{"formula": "gallium monoarsenide", "sg": "F-43m", "case": "substitutional C solute on the Ga site at a coherent (111) twin boundary, a rotation twin, charge +1", "xc": "HSE06 on r²SCAN geometries (VASP)", "remark": "not checked against measurements; uncertain by about 0.005 eV from the potential step across the fault", "dopant segregation energy at the site closest to the fault plane, taken from the side of the polar fault with the lower dopant energy, negative values meaning segregation is favored [eV]": 0.026, "minimum segregation energy over sites near the planar fault, for the side of the polar fault on which the defect has the lower energy, negative if bound to the fault [eV]": -0.037}
{"formula": "HCO* → CH* + O* on the Ni/Si-terminated NiSi(010) surface (lattice parameters b < a < c)", "xc": "rev-vdW-DF2", "remark": "not checked against measurements", "energy change of the surface reaction, each species adsorbed on its own [eV]": -1.08}
{"formula": "the reaction SiF4* → SiF3* + F* on Ir(211)", "xc": "RPBE//rev-vdW-DF2", "remark": "the reactant is unbound in this method, so this means little", "intrinsic activation energy of the surface step, from the adsorbed reactant [eV]": 0.96}
{"formula": "elemental silicon", "case": "Hf interstitial, charge +1, spin 3/2, about Td symmetry, nucleus: Si with 4 Si at 2.32 to 2.35 Å, 4.84 Å from the atom with the most spin, mean of 4 alike", "xc": "PBEsol on HSE06 geometries", "remark": "the isotropic part lacks core polarization", "A_iso(²⁹Si) [MHz]": -6.39, "²⁹Si dipolar hyperfine coupling T (A∥ = a_iso + 2T) [MHz]": -0.36}